formula	system	functional	result
gaseous SbMe2(OiPr)⁺	doublet, cation of: isopropoxodimethylantimony	ωB97X-D3(BJ)	Hirshfeld charge on the Sb atom 0.72 e; Hirshfeld charge on each methyl ligand 0.11 e; Hirshfeld charge on the isopropoxo ligand 0.04 e; Hirshfeld spin population on the Sb atom 0.56; Hirshfeld spin population on each methyl ligand 0.13; Hirshfeld spin population on the isopropoxo ligand 0.18
gaseous SbCl3(NMe3)	name: trichloro(trimethylamine)antimony	ωB97X-D3(BJ)	Hirshfeld charge on the Sb atom 0.45 e; least positive Hirshfeld charge on one Cl atom -0.25 e; most positive Hirshfeld charge on one Cl atom -0.17 e; Hirshfeld charge on the trimethylamine ligand 0.16 e
gaseous SbCl2(OSiMe3)	name: dichloro(trimethylsiloxo)antimony	ωB97X-D3(BJ)	Hirshfeld charge on the Sb atom 0.57 e; Hirshfeld charge on each Cl atom -0.17 e; Hirshfeld charge on the trimethylsiloxo ligand -0.21 e